diamond cubic Si (space group Fd-3m), B on Si's site next to a vacancy of Si, charge 0, spin 1/2, about Cs symmetry, nucleus: Si with 4 Si at 2.35 to 2.36 Å, 3.81 Å from the atom with the most spin, mean of 2 alike | r2SCAN on HSE06 geometries | Voronoi spin population of the atom: 0.036 electrons